Calculations on a neutral Fe-on-Ir antisite in Fe3IrSi4 (R3) (32-atom cell, from the pure elements) with SevenNet-0 (machine-learned potential) yield a formation energy of 0.14 eV.
Calculations on K_Na^{0} (site 2 of 2) in rhombohedral KNa2AsI6 (R3, no. 146) (periodic cell with 40 atoms) with TASK yield a calculated widest gap near the Fermi level of 3.243 eV and a calculated gap between filled and empty levels of 3.243 eV.
Calculations on Ga_Al^{0} in orthorhombic ordered CaGa0.5Al0.5 (Cmcm, no. 63) (periodic cell with 32 atoms) with HISS yield a density of states within about 0.4 eV of the Fermi level of 0.432 states/eV per atom.
With LDA+U, we obtain for monoclinic Ba2Mn2As2O (C2/m, no. 12) a largest spin moment on one atom of 4.464 μB.
Calculations on hexagonal Sc3PtGa2Al3(10-10) surface (P-62m, no. 189) (17.3-Å-thick slab) with HSE06 hybrid DFT (remark: doubtful: it includes the strain energy of another functional's geometry) yield a surface energy of 1.78 J/m².
Experiment gives undoped Al4C3 (R-3m) a band gap of 3.0 eV (approximate value). With optB88-vdW, we obtain for Sb substituting for Al (site 1 of 2) in rhombohedral Al4C3 (R-3m) (1 in 28) a calculated widest gap near the Fermi level of 1.615 eV and a calculated gap between filled and empty levels of 0.000 eV.
Calculations on a (100) thin film of Fe2RhAu (~8 Å thick ({110} of the parent tetragonal lattice), outermost Au replaced by Ag) with DFT (PBEsol) yield a calculated band gap of 0.00 eV.
With DFT (PBEsol), we obtain for monoclinic Mg6InGa5(010) surface (C2/m, no. 12) (6.4-Å-thick slab) a work function of 3.90 eV.
Calculations on V_Cl^{0} in rhombohedral Y2GeCl2 (R-3m, no. 166) (35-atom supercell, referenced to the pure elements) with rVV10 yield a formation energy of 4.44 eV.
Calculations on monoclinic NiCu2Sn4(001) surface (C2/m, no. 12) (10.3-Å-thick slab) with r2SCAN meta-GGA yield a work function of 4.36 eV.
Calculations on monoclinic Y2Pt6Al(001) surface (C2/m, no. 12) (18.0-Å-thick slab) with HSE06 hybrid DFT yield a density of states within about 0.2 eV of the Fermi level of 0.360 states/eV per atom.
Calculations on monoclinic Sc2Ag2Ti2Se5S3 (Cm, no. 8) with r2SCAN meta-GGA yield an energy of mixing from ScAgTiS4 and ScAgTiSe4 in the Imma structure of 10.82 meV/atom.
Calculations on tetragonal Zr4WZn3 (P4/mmm, no. 123) with r2SCAN+SOC (remark: doubtful: it includes the strain energy of another functional's geometry) yield a formation energy of -0.21 eV per atom.
With r2SCAN meta-GGA, we obtain for orthorhombic MgSn2O5 (Cmc21, no. 36) a formation energy of -2.09 eV per atom.
With r2SCAN meta-GGA, we obtain for tetragonal Ca2Pd2Bi (P4/mbm, no. 127) a formation energy of -0.73 eV per atom.
Calculations on a neutral Te-on-Se antisite in Pb2CdSe2Te (Immm) (30-atom cell, from the pure elements) with SG4 (remark: doubtful: it includes the strain energy of another functional's geometry) yield a formation energy of 0.25 eV.
Calculations on tetragonal Sr2AgAuBi2 (P-4m2, no. 115) with r2SCAN meta-GGA yield a bulk modulus of 46 GPa.
With DFT (PBEsol), we obtain for the (11-20) surface of FeCo2Ni2 (R3m) (3.7 Å film) a density of states within about 0.2 eV of the Fermi level of 1.421 states/eV per atom and a largest spin moment on one atom of 2.904 μB.
Calculations on monoclinic LuInTe2 (Cm, no. 8) with DFT (PBEsol) (remark: doubtful: it relaxed to a cell whose proportions differ from the given one's by over 8%) yield a volume of 31.2 Å³ per atom.
Calculations on Pt4Pd5Ge4 (I4/m) with HSE06 hybrid DFT (remark: doubtful: it includes the strain energy of another functional's geometry) yield a formation energy of -0.60 eV per atom.
With r2SCAN meta-GGA, we obtain for hexagonal V4AgGaC2(11-20) surface (P-6m2, no. 187) (4.3-Å-thick slab) a surface energy of 2.48 J/m².
Calculations on a (010) thin film of MnCr2TaO8 (~10 Å thick, indexed on the ordered crystal's axes) with DFT (PBEsol) (remark: not the ground state) yield a net magnetic moment of 0.65 μB per atom.
Calculations on the (110) surface of LuNiAl2 (Cmcm) (11.1 Å film) with r2SCAN meta-GGA yield a mean distance to the nearest neighbour of 2.478 Å, a distance between the film's outermost nuclei of 9.902 Å and a shortest distance between two atoms of 2.333 Å.
With DFT (PBEsol), we obtain for the (100) surface of Cu3SbTe4 (I-42m) (12.1 Å film) a surface energy of 0.50 J/m².
With PET-OMat-S (machine-learned potential), we obtain for Br substituting for Se (site 2 of 3) in Pb6Se5Te (Pmmm) (1 in 20) a substitution energy of -0.51 eV.
Calculations on Zr_Cu^{0} in hexagonal Zr5CuSb3 (P63/mcm, no. 193) (periodic cell with 36 atoms) with WC yield a density of states within about 0.4 eV of the Fermi level of 0.685 states/eV per atom.
Calculations on tetragonal Mg3BN3(110) surface (P4/mmm, no. 123) (4.4-Å-thick slab) with optB88-vdW yield an ionization potential of 4.36 eV.
With vdW-DF3-opt2, we obtain for monoclinic Sr3Cu2In4 (C2/m, no. 12) (remark: doubtful: it includes the strain energy of another functional's geometry) a formation energy of -0.35 eV per atom.
Calculations on monoclinic Fe4Pt2Pd3(100) surface (C2/m, no. 12) (16.0-Å-thick slab) with r2SCAN meta-GGA yield a net magnetic moment of 1.63 μB per atom.
With SOGGA, we obtain for Ga_Zn in tetragonal Ir3Zn (I4/mmm, no. 139) (on 1 of 8 sublattice sites) (remark: doubtful: it includes the strain energy of another functional's geometry) a substitution energy of -0.51 eV.
Calculations on rhombohedral Pb7S5Se2 (R-3m, no. 166) with rSCAN yield a calculated widest gap near the Fermi level of 0.650 eV and a calculated gap between filled and empty levels of 0.650 eV.
Calculations on Au_Cu in orthorhombic SrCu2O3 (Cmmm, no. 65) (on 1 of 12 sublattice sites) with PET-OMat-S (machine-learned potential) yield a substitution energy of 1.50 eV.